Calculated properties

Formula & System & Method & Remark & Result \\
\hline
H/Si(100)-(2×1) with H-Si-Si-H dimers & etch step (*Si)2(*SiH)Si• + CH3F(g) → (*Si)2(*SiH)SiF + CH3(g) (the dangling bond taking F from CH3F), 1.18 nm² cell & transition-state theory on HSE06-D3(BJ)//r²SCAN+rVV10 with a CCSD(T) cluster correction & this method missed its lab check on barriers; semilocal DFT tends to lower or remove radicals' barriers & decadic logarithm of the barrier-crossing frequency per vacant site in s⁻¹ from the gas at 1 Torr and 25 °C -12.0; decadic logarithm of the barrier-crossing frequency per vacant site in s⁻¹ from the gas at 1 Torr and 250 °C -5.1; decadic logarithm of the barrier-crossing frequency per vacant site in s⁻¹ from the gas at 1 Torr and 600 °C -1.3; log₁₀[k(25 °C)/s⁻¹] for reaction from the adsorbed complex -5.2; log₁₀[k(250 °C)/s⁻¹] for reaction from the adsorbed complex 2.5 \\
amorphous In-Zn oxide (In:Zn = 5:1) & O atom (neighbours In at 1.99 Å (which has 4 O), In at 2.15 Å (5 O), In at 2.21 Å (5 O); 1.94 Å from the defect) at an O vacancy (charge +2; the missing O was bonded to 3 In; nearest metals In at 1.9 Å, In at 2.0 Å, In at 2.2 Å, In at 3.7 Å and In at 3.9 Å) & LAK ΔSCF on r²SCAN geometries & not checked against measurements; a learned potential made the glass; without the cell's charged background, about 0.2 eV higher per unit of positive charge & oxygen 1s core-level binding energy minus its mean value in the film without defects 0.39 eV \\
WSi$_{2}$ & step along [3-31] on the (110) surface, C11b structure, unreconstructed, one layer high, from the vicinal (5 4 -3) surface with terraces 10.2 Å wide, for the W atom with 9 neighbours within 3.13 Å & DFT-PBEsol & - & outward displacement from the bulk position normal to the vicinal surface -0.02 Å; mean bond strain with respect to the bulk crystal -0.2 %; mean energy of the filled d states (E$_{F}$ set to zero) -2.62 eV \\
Si-C bond cleavage of the SiF$_{3}$-CH$_{2}$NH$_{2}$ cluster by molecular HF in aqueous solution (pristine or plasma-exposed low-k film model) & 3 further explicit waters, etchant at 1 mol/L, associative path & ωB97M-V/SMD//B3LYP-D4 & this method missed its lab check & Gibbs free energy of the reactant complex relative to the separated reactants at 25 °C -1.4 kJ/mol; first transition-state free energy with respect to infinitely separated reactants (silicon–oxygen bond formation and hydrogen transfer, 25 °C) 19.2 kJ/mol; free energy of intermediate 1 (adduct) at 25 °C with respect to the separated reactants -50.1 kJ/mol; Gibbs free energy change from the free reactants to the second transition state (formation of the Si–F bond and 3 hydrogen transfers) at 25 °C -11.3 kJ/mol; free energy of intermediate 2 (an adduct) with respect to the isolated reactants at 25 °C -59.0 kJ/mol; TS3 Gibbs energy relative to the separated reactants at 25 °C (Si-C breaks, H transfers) 46.8 kJ/mol \\